{"compound": "Ba₆Sr₃Pt", "space_group": "Cmcm", "method": "r²SCAN", "mean Bader basin volume (Ba) [Å³]": 53.7, "mean Bader basin volume (Sr) [Å³]": 69.1, "mean Bader basin volume (Pt) [Å³]": 50.3}
{"compound": "Ca₂MnNi₄Ge₃", "space_group": "P4̄m2", "method": "r²SCAN", "mean Bader basin volume (Ca) [Å³]": 12.9, "mean Bader basin volume (Mn) [Å³]": 14.0, "mean Bader basin volume (Ni) [Å³]": 15.9, "mean Bader basin volume (Ge) [Å³]": 19.3}
{"compound": "Li₃Cu₂O₄", "space_group": "C2/m", "method": "r²SCAN", "mean Bader basin volume (Li) [Å³]": 3.0, "mean Bader basin volume (Cu) [Å³]": 10.9, "mean Bader basin volume (O) [Å³]": 14.1}
{"compound": "Li2Sc2PdPtAl2", "space_group": "P-4m2", "method": "r²SCAN", "mean Bader basin volume (Li) [Å³]": 3.4, "mean Bader basin volume (Sc) [Å³]": 11.3, "mean Bader basin volume (Pd) [Å³]": 31.5, "mean Bader basin volume (Pt) [Å³]": 36.2, "mean Bader basin volume (Al) [Å³]": 14.9}
{"compound": "Ba₂FeTeO₆", "space_group": "I4/mmm", "method": "r²SCAN+U", "mean Bader basin volume (Ba) [Å³]": 21.5, "mean Bader basin volume (Fe) [Å³]": 9.5, "mean Bader basin volume (Te) [Å³]": 8.4, "mean Bader basin volume (O) [Å³]": 12.8}
{"compound": "NiRhCu₆", "space_group": "Amm2", "method": "r²SCAN", "mean Bader basin volume (Ni) [Å³]": 11.4, "mean Bader basin volume (Rh) [Å³]": 15.1, "mean Bader basin volume (Cu) [Å³]": 11.2}
{"compound": "Cs₂Pb(OH)₆", "space_group": "R3̄", "method": "r²SCAN", "mean Bader basin volume (Cs) [Å³]": 33.6, "mean Bader basin volume (Pb) [Å³]": 14.1, "mean Bader basin volume (O) [Å³]": 17.2, "mean Bader basin volume (H) [Å³]": 2.5}
{"compound": "Ba₉Mg₄H", "space_group": "I4/m", "method": "r²SCAN", "mean Bader basin volume (Ba) [Å³]": 42.5, "mean Bader basin volume (Mg) [Å³]": 61.7, "mean Bader basin volume (H) [Å³]": 16.5}
{"compound": "Cs₂CeBr₂Cl₄", "space_group": "I4/mmm", "method": "r²SCAN+rVV10", "mean Bader basin volume (Cs) [Å³]": 38.1, "mean Bader basin volume (Ce) [Å³]": 17.6, "mean Bader basin volume (Br) [Å³]": 38.3, "mean Bader basin volume (Cl) [Å³]": 33.4}
{"compound": "MgTi₃Se₆", "space_group": "P2₁/m", "method": "r²SCAN+rVV10", "mean Bader basin volume (Mg) [Å³]": 5.6, "mean Bader basin volume (Ti) [Å³]": 10.3, "mean Bader basin volume (Se) [Å³]": 29.4}
{"compound": "C₉H₁₀Br₃NO", "space_group": "P1̄", "method": "r²SCAN+rVV10", "mean Bader basin volume (C) [Å³]": 8.2, "mean Bader basin volume (H) [Å³]": 6.0, "mean Bader basin volume (O) [Å³]": 16.3, "mean Bader basin volume (N) [Å³]": 9.8, "mean Bader basin volume (Br) [Å³]": 33.0}
{"compound": "Rh₃Zn", "space_group": "C2/m", "method": "r²SCAN", "mean Bader basin volume (Rh) [Å³]": 14.6, "mean Bader basin volume (Zn) [Å³]": 10.7}
{"compound": "Ni₁₆GeP₅", "space_group": "P1̄", "method": "r²SCAN", "mean Bader basin volume (Ni) [Å³]": 10.1, "mean Bader basin volume (Ge) [Å³]": 12.4, "mean Bader basin volume (P) [Å³]": 12.2}
{"compound": "MoS₂", "space_group": "P6̄m2", "method": "r²SCAN+rVV10", "mean Bader basin volume (Mo) [Å³]": 12.4, "mean Bader basin volume (S) [Å³]": 23.5}
{"compound": "C₆H₁₂O₄", "space_group": "P2/c", "method": "r²SCAN+rVV10", "mean Bader basin volume (C) [Å³]": 8.3, "mean Bader basin volume (H) [Å³]": 6.2, "mean Bader basin volume (O) [Å³]": 11.9}
{"compound": "Ga₄Sn", "space_group": "I4/mmm", "method": "r²SCAN", "mean Bader basin volume (Ga) [Å³]": 18.8, "mean Bader basin volume (Sn) [Å³]": 26.8}